DFT results

Hf2Zr2NbN5 in I4mm, (110) facet, 9.0 Å thin film
functional: DFT-r2SCAN
mean distance to the nearest neighbour: 2.173 Å
distance between the film's outermost nuclei: 7.261 Å
shortest distance between two atoms: 2.075 Å

Cd4Hg2S3Te3 in P1, neutral point defect Te_Cd (site 2 of 4), 24-site supercell
functional: DFT-PBEsol
calculated gap between filled and empty levels: 0.000 eV

BeCdZn2S4 in Cm, point defect P_S (site 1 of 8), 1 out of 16
functional: DFT-r2SCAN
remark: doubtful: the moment doesn't fit the electron count, so bands are partly filled on this k-mesh
net spin moment of the cell: 0.778 μB
largest spin moment on one atom: 0.269 μB

InAl2P2Sb in Imm2, Si substituting for Al (next to 4 P), 1 in 10
functional: DFT-PBEsol
calculated widest gap near the Fermi level: 0.449 eV
calculated gap between filled and empty levels: 0.000 eV

MgPd4As2 in P1, neutral point defect V_As (site 4 of 4), 28-site supercell
functional: vdW-DF3-opt1
density of states within about 0.4 eV of the Fermi level: 0.407 states/eV per atom

LaYCu4O8 in I-4
functional: DFT-PBEsol
net moment: 0.1 μB per atom

L10 AuCu in P4/mmm, Cd substituting for Au, 1 in 16
functional: TASK
density of states within about 0.4 eV of the Fermi level: 0.254 states/eV per atom

FeCoPd4Ni5 in Cm
functional: EAM (force field)
bulk modulus: 155 GPa